DFT results

formula; space group; case; functional; remark; ΔE_sub [eV]
Mo4S4Se3Te; No. 1; I_S (site 1 of 4), 1 in 8; optPBE-vdW; -; 1.7
La4CaTe5; No. 87; I_Te (next to 1 Ca and 5 La), 1 in 15; DFT (PBEsol); -; 0.7
Mo2Re2S5Te3; Pm; O substituting for S (site 4 of 5), 1 in 10; r²SCAN+rVV10; -; -0.7
LiNbO3-type ZnGeO3; R3c; Rh substituting for Ge, 1 in 8; DFT (PBEsol); -; 3.4
SnZnAg2S4; No. 121; Pb_Ag, 1 in 8; SCAN+rVV10; doubtful: it includes the strain energy of another functional's geometry; 0.9
Ga2S2Te; No. 109; Bi_Te, 1 in 8; HSE06 hybrid DFT; -; 1.3
AlCoMn2; No. 216; Hf_Mn (next to 4 Co and 4 Mn), 1 in 16; r²SCAN+rVV10; doubtful: it includes the strain energy of another functional's geometry; -0.3
MgCN2; P63/mmc; In substituting for Mg, 1 in 18; r2SCAN meta-GGA; doubtful; 4.4
olivine CoPO4; -; Mg_Co, 1 in 8; r2SCAN meta-GGA; not the ground state; -3.0
Mg2Zn5O7; C2/m; Ga substituting for Zn (site 1 of 3), 1 in 15; PET-OMat-S+D3(BJ) (machine-learned potential); -; 0.2
Pb5Sn2Se2Te5; Cm; Na substituting for Pb (site 5 of 5), 1 in 15; DFT (PBEsol); -; -0.5
Fe6B2Si; No. 71; Co_Fe (10-fold site), 1 in 24; r2SCAN meta-GGA; -; -0.1
GaBiO3; No. 26; Ge_Bi, 1 in 6; HSE06 hybrid DFT; -; 0.6
Hf4SeS; No. 187; P_S, 1 in 4; r2SCAN meta-GGA; -; 0.5
Ni4Co2La3; No. 12; Y_La (site 2 of 2), 1 in 9; PET-OMat-S (machine-learned potential); -; -0.2
PtCaF6; No. 148; Cd_Ca, 1 in 4; SevenNet-l3i5 (machine-learned potential); -; 5.3